{"formula": "As₂PoSe₂", "sg": "R3̄m", "case": "start: HSE06", "xc": "G0W0 from HSE06 with spin-orbit coupling", "margin of the class by G0W0 [eV]": 1.28}
{"formula": "BaPdO₂", "sg": "Cmcm", "xc": "G0W0 with the Bethe-Salpeter equation (from r²SCAN)", "remark": "estimated for the indirect exciton, with the direct one at 1.92 eV", "computed optical gap by G0W0 and the Bethe-Salpeter equation [eV]": 1.26}
{"formula": "InSn2Sb", "sg": "Pmmn", "case": "(101) surface", "xc": "r²SCAN+rVV10", "work function [eV]": 4.4}
{"formula": "SrMo2O4", "sg": "Pmmn", "xc": "r²SCAN", "energy of formation [eV per atom]": -2.2}